Calculated properties

At the r2SCAN level, LaCoAl6 (P4/mmm, #123) shows an absorption of a small sphere in water (400 to 700 nm) of 13 μm²/μm³ and an absorption of a small sphere in water (700 to 1350 nm) of 5.7 μm²/μm³.
According to r2SCAN+rVV10, Ag2AsTeS4 (P1, #1) has an absorption of a small sphere in water (400 to 700 nm) of 9.1 μm²/μm³ and an absorption of a small sphere in water (700 to 1350 nm) of 5.9 μm²/μm³.